Calculated properties

Compound	Space group	Case	experimental value	Theory	Remark	Result
Rb2NaInCl4	P2/m	on the lattice of Rb2NaInBr4	-	N12-SX	-	calculated smallest direct gap 4.344 eV
Sc₄Ga₃N₇	R3m, #160	-	-	r2SCAN	-	static dielectric constant 81.2
Hf₄Te₃Se	I4mm, #107	-	-	rVV10	-	density of states within about 0.4 eV of the Fermi energy 0.686 states/eV per atom; shear modulus (VRH average) 30.63 GPa; E_Hill 75.89 GPa; max. Γ phonon freq. (computed cell) 167.9 cm-1; HfTe–HfSe mixing energy (P4/nmm endmembers as reference) 10.21 meV atom⁻¹; polycrystalline Poisson's ratio ν (Hill average) 0.239
CaLaMg₄	Immm, #71	-	-	PBEsol	-	formation energy per atom -0.04 eV/atom
FePd	I41/amd	-	FePd (CuAuI type, P4/mmm): ordered moment = 2.85 μB (for Fe)	r2SCAN	-	density of states within about 0.2 eV of the Fermi energy 0.903 states/eV per atom; ⟨vF⟩ 3.138 10⁵ m/s; spin polarisation near the Fermi level -72.53 %; maximum atom-resolved spin moment 3.280 μ_B
Y₂AsTe	R-3m, #166	-	-	PBEsol	without LO-TO splitting	maximum zone-center phonon frequency (no LO-TO splitting) 214 cm-1
Na₂LiWO₃F₃	R3, #146	-	-	r2SCAN+D3(BJ)	-	max. Γ phonon freq. (computed cell) 948.2 cm-1
Cs₂SnGeF₂Br₄	Pm, #6	-	-	r2SCAN	-	calculated E_gap 3.07 eV
In3AlNP3	Cm	+1.8% shear strain between [001] and [010]	-	HSE06	-	calculated smallest direct gap 0.181 eV
Mo₃AsP₂	R32, #155	-	-	PBEsol	-	volume 14.7 Å³ per atom
Nb₂Ru	I4/mcm, #140	-	-	MACE-MPA-0 (machine-learned potential)	-	elastic tensor component C44 56.43 GPa; polycrystalline Poisson's ratio ν (Hill average) 0.383; polycrystalline longitudinal sound velocity 5.513 km/s; polycrystalline transverse sound velocity 2.403 km/s; elastic-constant Debye temperature TD 313.1 K
MnSi2	P6222	-	-	PBEsol	-	volume 11.5 Å³ per atom